Simulation summary

Crystal & Space group & Method & Remark & Enthalpy of formation [eV/atom] \\
\hline
CuCdAlS3 & Cm & r2SCAN & - & -0.9 \\
SrPdF6 & R-3 & LDA & - & -2.5 \\
Rb2NaHoF6 & I4/m & SevenNet-l3i5 (machine-learned potential) & - & -3.4 \\
ScTlSe2O8 & P-3m1 & BLYP & - & -1.1 \\
Cu4RuAl5 & P4/mmm & PBEsol & - & -0.3 \\
RuCu2Al4 & Cmmm & HSE06 & - & -0.5 \\
TaW3Cu2 & Cmmm & HSE06 & - & 0.3 \\
La5Sn3 & P63/mcm & LDA & doubtful: it includes the strain energy of another functional's geometry & -0.7 \\
IrPd3 & Pm-3m & PBEsol & - & 0.1 \\
cadmium metatantalate & P42/mnm & MACE-MPA-0 (machine-learned potential) & - & -2.6 \\
NbRu2Ni3Al4 & P4mm & PBEsol & - & -0.6 \\
Rh7Sn & Fm-3m & OFR2 & doubtful: it includes the strain energy of another functional's geometry & -0.1 \\
NiIn2AlO6 & R3 & r2SCAN & - & -1.9 \\
Re2GaC & P-6m2 & r2SCAN-L & doubtful: it includes the strain energy of another functional's geometry & 0.2 \\
Fe6InSi & P-6m2 & r2SCAN-L & - & 0.0 \\
barium bismuth tantalate & I4/mmm & r2SCAN & - & -2.6 \\
MoNi2 & P6/mmm & RPA@PBEsol & doubtful: it includes the strain energy of another functional's geometry & 0.0 \\
Y2HfIr3 & P4/mmm & LDA & - & -0.9 \\
VWIr10 & Imm2 & PBEsol & - & -0.2 \\
Ta3CP & Cmcm & r2SCAN & - & -0.8 \\
Ag5FCl4 & I4/mmm & PBEsol & - & -0.5 \\
Co2CuSn & Fm-3m & SevenNet-0 (machine-learned potential) & - & 0.0 \\
plutonium monosilicide & Pm-3m & PBEsol & - & -0.5 \\
CdHfF6 & R-3 & optB86b-vdW & doubtful: it includes the strain energy of another functional's geometry & -3.3 \\
CuAg2N & C2/m & HSE06 & doubtful: it includes the strain energy of another functional's geometry & 0.8 \\
Ca4LiSn2 & R-3m & PBEsol & - & -0.6 \\
Na2PbBr4 & C2/m & vdW-DF3-opt2 & doubtful: it includes the strain energy of another functional's geometry & -1.5 \\
MgMo5S8 & F-43m & PBEsol & - & -0.7 \\
VMnCoPt & Pmmm & RPA@PBEsol & doubtful: it includes the strain energy of another functional's geometry & -0.3 \\
CrB-type YGe & Cmcm & r2SCAN & - & -1.0 \\
LuAuOS & Cmme & mBEEF & doubtful: it includes the strain energy of another functional's geometry & -2.0 \\
Ge2Se5 & C2/m & BLYP & doubtful: it includes the strain energy of another functional's geometry & 0.0 \\